Computed values

AlGeTaO6 (P42nm, No. 102), F interstitial; r²SCAN, against HSE06's band edges; donor transition level below the conduction band minimum: 1.96 eV; acceptor level above the VBM: 1.80 eV; depth of the deepest CTL from the closest band edge: 1.80 eV
WPdMgO6 (P312, No. 149); DD-RSH-CAM with spin-orbit coupling; theoretical DD-RSH-CAM direct–fundamental gap difference Eg,dir − Eg: 0.07 eV
Ga2La6Ge (P-62m, No. 189); r2SCAN; V/N: 30.8 Å3/atom
NaCdInI2Br2 (Pnma); r2SCAN; rigidity modulus: 3 GPa; E: 7 GPa
Lu16Zr15HO55B (Pm, No. 6); r2SCAN; V/N: 15.5 Å3/atom
Al2TiGe (I4/mmm, No. 139), (114) facet; r2SCAN; surface energy per unit area: 1.35 J/m²
Nb7Ba2O8Se2 (I4/mmm, No. 139); r2SCAN; V/N: 15.8 Å3/atom
CoGa3B4O12 (R-3, No. 148); HSE06; theoretical energy band gap: 4.42 eV
NbTaSc2Si4O16 (P-4m2, No. 115); r2SCAN; magnetic moment: 0.00 μ_B/atom
SbB3O6 (P63, No. 173); r²SCAN+rVV10; magnetic moment: 0.00 μ_B/atom
GaFe14Mn (Cmmm, No. 65); r2SCAN; magnetic moment: 2.48 μ_B/atom
Pt2Si3 (R3m); r2SCAN; magnetic moment: 0.00 μ_B/atom
ordered NiGa0.5Al0.5 (Fm-3m, No. 225), (110) facet, slab: large; RPBE; energy of hydrogen adsorption with the revised Perdew–Burke–Ernzerhof (RPBE) functional: -0.21 eV
KTiO4H3 (R3, No. 146), (11-20) facet; r2SCAN; surface energy per unit area: 0.24 J/m²
Tl2Zr2Hf2C3 (R-3m, No. 166), no spin; r2SCAN; V/N: 16.9 Å3/atom
K2CuV2O8 (P4bm); r²SCAN+U; ΔHf: -1.87 eV per atom
K2Ba10SbB6O18I (I4/mcm, No. 140); r2SCAN; magnetic moment: 0.00 μ_B/atom
Ni8Y3Ge8 (I4/mmm, No. 139); r2SCAN; density ρ: 7.62 g/cm³; energy above the lowest-energy combination of other phases: 60 meV atom⁻¹; cohesive energy of the solid: 4.80 eV per atom; DOS at EF: 0.49 per eV per atom
FeAl (P21/m); r2SCAN; ΔHf: -0.22 eV per atom [experiment: FeAl (B2, Pm-3m): formation enthalpy = -50 kJ/mol, or -0.26 eV/atom]
Y6GeV5O24 (P-1); r²SCAN+U (remark: the magnetic order is undecided); magnetic moment: 0.03 μ_B/atom
AlPoI (P21/c); HSE06; theoretical smallest direct gap: 2.89 eV
ordered Mg0.25Zn0.75O (P-43m, No. 215), put: donor, on: cation, density: saturated, kelvin: 300, level: hse06-edges; py-sc-fermi, on r²SCAN's energies with HSE06's band edges; log₁₀(ne/cm⁻³) at room temperature: 17.9; log₁₀ of the number of donor atoms incorporated in the lattice per cubic centimeter: 18.7; Fermi level position below the conduction band minimum at room temperature: 0.03 eV
W4MgLu7O24 (P1, No. 1); r²SCAN+U; V/N: 11.8 Å3/atom
InNbMoO7 (P21/m); r²SCAN+rVV10; density ρ: 5.30 g/cm³; energy above the lowest-energy combination of other phases: 95 meV atom⁻¹; cohesive energy of the solid: 5.82 eV per atom
Pt2W3C2 (P63/mmc, No. 194); r2SCAN; density ρ: 18.12 g/cm³; energy above the lowest-energy combination of other phases: 68 meV atom⁻¹; cohesive energy of the solid: 7.40 eV per atom; DOS at EF: 0.43 per eV per atom
Al2Cs3SbTe3 (C2, No. 5), (100) facet; r²SCAN+rVV10 (remark: about 1.1 eV more on a face of like energy); ionisation potential from a semi-local functional: 2.11 eV; semilocal EA: 0.37 eV
ZnAl2Se4 (Fd-3m), (111) surface; r2SCAN; ionization energy: 5.53 eV
PdZr2S4 (C2/m); r2SCAN; V/N: 21.1 Å3/atom
PdCaSr (Pnma, No. 62), (101) facet; r2SCAN; electron work function: 2.63 eV
Co7Ni2 (P-31m); r2SCAN; density ρ: 9.17 g/cm³; energy above the lowest-energy combination of other phases: 31 meV atom⁻¹; cohesive energy of the solid: 4.67 eV per atom; DOS at EF: 0.88 per eV per atom
BeLi2O2 (Ibam, No. 72); GW (G₀W₀@r²SCAN); theoretical energy band gap: 9.14 eV
Sc4Se3SCl4 (P21/m, No. 11); DD-RSH-CAM with spin-orbit coupling; theoretical energy band gap: 3.03 eV